{"compound": "V2CS", "space_group": "No. 166", "system": "P substituting for S, 1 out of 7", "method": "HSE06", "remark": "doubtful: it includes the strain energy of another functional's geometry", "substitution energy [eV]": 0.65}
{"compound": "Mg2ZrTiN4", "space_group": "P2/m", "system": "Ta substituting for Zr, 1 in 4", "method": "r²SCAN", "substitution energy [eV]": 0.68}
{"compound": "Rh4NiSi2", "space_group": "No. 166", "system": "Ge substituting for Si, 1 out of 8", "method": "r²SCAN", "remark": "doubtful: it includes the strain energy of another functional's geometry", "substitution energy [eV]": 0.84}
{"compound": "AuTlS2", "space_group": "P4/mbm", "system": "Co substituting for Au, 1 in 8", "method": "r2SCAN+rVV10", "substitution energy [eV]": -0.38}
{"compound": "CuZnBi", "system": "Se substituting for Bi in a sheet, 1 out of 8", "method": "PBEsol", "substitution energy [eV]": -0.56}
{"compound": "TiCoSi", "space_group": "No. 157", "system": "Y substituting for Ti, 1 out of 9", "method": "PBEsol", "substitution energy [eV]": 1.29}
{"compound": "Ga4Al4NP7", "space_group": "No. 1", "system": "Zn substituting for Ga (site 1 of 4), 1 out of 8", "method": "SevenNet-0 (machine-learned potential)", "substitution energy [eV]": 0.32}
{"compound": "Pt3Cu2Al3", "space_group": "No. 99", "system": "Au substituting for Cu (next to 8 Al and 4 Pt), 1 out of 8", "method": "PBEsol", "substitution energy [eV]": -0.40}
{"compound": "KCuZrSe3", "space_group": "No. 63", "system": "Bi substituting for Se (3-fold site), 1 out of 18", "method": "r²SCAN", "substitution energy [eV]": 3.02}
{"compound": "Pd2AuSnSb", "space_group": "P3m1", "system": "Al substituting for Sn, 1 in 6", "method": "PET-OMat-S (machine-learned potential)", "substitution energy [eV]": -0.66}
{"compound": "AgAl4", "space_group": "C2/m", "system": "Ge substituting for Al, 1 in 24", "method": "SevenNet-l3i5 (machine-learned potential)", "substitution energy [eV]": 0.19}
{"compound": "Zr2Pd9Ga", "space_group": "No. 123", "system": "Hf substituting for Zr, 1 out of 4", "method": "r²SCAN", "substitution energy [eV]": -0.13}
{"compound": "PdZnIn4", "space_group": "No. 123", "system": "Al substituting for In, 1 out of 16", "method": "PET-MAD-S 1.6 (machine-learned potential)", "substitution energy [eV]": 0.19}
{"compound": "Fe13Ge3", "space_group": "No. 221", "system": "Os substituting for Fe (site 2 of 4), 1 out of 26", "method": "r²SCAN", "substitution energy [eV]": 0.83}
{"compound": "Nb3Se4", "space_group": "P63/m", "system": "Rh substituting for Nb, 1 in 12", "method": "r2SCAN+SOC", "remark": "doubtful: it includes the strain energy of another functional's geometry", "substitution energy [eV]": 1.77}
{"compound": "In5N2As3", "space_group": "Cm", "system": "C substituting for N, 1 in 6", "method": "r²SCAN", "substitution energy [eV]": 1.92}
{"compound": "Rh3Pt", "space_group": "No. 221", "system": "Fe substituting for Rh, 1 out of 24", "method": "MACE-MPA-0 (machine-learned potential)", "substitution energy [eV]": -0.41}
{"compound": "ordered Sc2As0.5Sb0.5Bi", "space_group": "No. 10", "system": "S substituting for Sb, 1 out of 4", "method": "r²SCAN", "substitution energy [eV]": -1.80}
{"compound": "Ta2Si", "space_group": "No. 140", "system": "Cu substituting for Si, 1 out of 8", "method": "BLYP", "remark": "doubtful: it includes the strain energy of another functional's geometry", "substitution energy [eV]": 0.71}
{"compound": "Mg2WRh3", "space_group": "P4/mmm", "system": "Pb substituting for Mg, 1 in 8", "method": "vdW-DF3-opt1", "remark": "doubtful: it includes the strain energy of another functional's geometry", "substitution energy [eV]": 0.62}
{"compound": "Rh3Al", "space_group": "No. 127", "system": "Cd substituting for Al, 1 out of 8", "method": "PBEsol", "substitution energy [eV]": 2.85}
{"compound": "kappa-phase Zr9Mo4O3", "system": "Ta substituting for Zr (14-fold site), 1 out of 18", "method": "HSE06", "substitution energy [eV]": 0.70}
{"compound": "In4Ga4As3Sb5", "space_group": "Pmm2", "system": "Se substituting for As (site 3 of 3), 1 in 6", "method": "r2SCAN+D4+SOC", "remark": "doubtful: it includes the strain energy of another functional's geometry", "substitution energy [eV]": 0.04}
{"compound": "YHfB4", "space_group": "P-3m1", "system": "Ti substituting for Hf, 1 in 9", "method": "PBEsol", "substitution energy [eV]": 0.25}
{"compound": "stannite-type Cu2ZnGeSe4", "system": "Sn substituting for Se, 1 out of 16", "method": "PBEsol", "substitution energy [eV]": 1.74}
{"compound": "CoNi2Cu3Al6", "space_group": "Cmmm", "system": "Fe substituting for Ni, 1 in 4", "method": "PBEsol", "substitution energy [eV]": 0.57}
{"compound": "Hf3SnSe6Te2", "system": "Br substituting for Te (next to 3 Hf) in a sheet, 1 out of 6", "method": "r2SCAN+rVV10", "remark": "doubtful: it includes the strain energy of another functional's geometry", "substitution energy [eV]": -1.50}
{"compound": "GaAlNP", "space_group": "P-4m2", "system": "Pb substituting for Al, 1 in 8", "method": "PBEsol", "substitution energy [eV]": 3.06}
{"compound": "Sn2Ge5Se2Te5", "space_group": "No. 8", "system": "S substituting for Se (next to 6 Ge), 1 out of 6", "method": "PBEsol", "substitution energy [eV]": 0.03}
{"compound": "PdP3", "space_group": "Im-3", "system": "Se substituting for P, 1 in 24", "method": "TM", "remark": "doubtful: it includes the strain energy of another functional's geometry", "substitution energy [eV]": 0.77}
{"compound": "D019 MoCo3", "system": "Zr substituting for Co, 1 out of 18", "method": "PET-OMat-S (machine-learned potential)", "substitution energy [eV]": 1.53}
{"compound": "Bi2WO6", "space_group": "No. 41", "system": "Ti substituting for W, 1 out of 4", "method": "mBEEF", "remark": "doubtful: it includes the strain energy of another functional's geometry", "substitution energy [eV]": 0.74}